Simulation summary

When a neutral O monovacancy (VO) (site 6 of 6) in NbO6SnTa in No. 8 (relative to the pure elements, supercell of 27 atoms) is calculated with DFT (LDA) (remark: doubtful: it includes the strain energy of another functional's geometry), the defect formation energy is 5.64 eV.
When neutral Al on the As site (AlAs) (site 2 of 6) in Al6As6GaSb in No. 8 (relative to the pure elements, supercell of 42 atoms) is calculated with PET-OMat-S+D3(BJ) (machine-learned potential), the defect formation energy is 3.48 eV.
We ran SevenNet-l3i5 (machine-learned potential) on a neutral O monovacancy (VO) in OPtTi3 in No. 140 (relative to the pure elements, supercell of 40 atoms) and found that its defect formation energy is 4.08 eV.
We ran DFT-r2SCAN on a neutral Ca vacancy in Ca2MgAu in P4/mmm (32-atom cell, from the pure elements) and found that its defect formation energy is 1.50 eV.
When a neutral Ag monovacancy (VAg) (site 3 of 3) in Ag4Al3Ca2Zn in No. 115 (relative to the pure elements, supercell of 30 atoms) is calculated with r2SCAN+rVV10, the defect formation energy is 0.97 eV.
When a neutral Ir monovacancy (VIr) in IrTi3 in No. 71 (36-atom host supercell, Ti-rich regime) is calculated with PET-OMat-S (machine-learned potential), the defect formation energy is 1.18 eV.
When neutral Hf on the Pt site (HfPt) (site 3 of 4) in BiHf2Pt9 in No. 123 (relative to the pure elements, supercell of 24 atoms) is calculated with DFT-PBEsol, the defect formation energy is 0.64 eV.
When a neutral Pd monovacancy (VPd) in InPd2Sr in No. 166 (relative to the pure elements, supercell of 32 atoms) is calculated with PET-MAD-S 1.6 (machine-learned potential), the defect formation energy is 0.99 eV.
We ran OFR2 on a neutral In monovacancy (VIn) (site 2 of 2) in Ga2In3N8Sc3 in No. 12 (relative to the pure elements, supercell of 48 atoms) (remark: doubtful: it includes the strain energy of another functional's geometry) and found that its defect formation energy is 4.00 eV.
When a neutral Al monovacancy (VAl) (next to 12 Al, 1 La and 1 Rh) in Al11LaRh in No. 2 (relative to the pure elements, supercell of 26 atoms) is calculated with DFT-HSE06 (remark: doubtful: it includes the strain energy of another functional's geometry), the defect formation energy is 0.79 eV.
We ran DFT-PBEsol on a neutral In monovacancy (VIn) in InS2Sc4 in No. 63 (relative to the pure elements, supercell of 28 atoms) (remark: doubtful: it relaxed to a cell whose proportions differ from the given one's by over 8%) and found that its defect formation energy is 2.26 eV.
When a neutral As monovacancy (VAs) in AsBiCd2Cs2 in No. 99 (relative to the pure elements, supercell of 24 atoms) is calculated with r2SCAN+SOC (remark: doubtful: it includes the strain energy of another functional's geometry), the defect formation energy is 2.32 eV.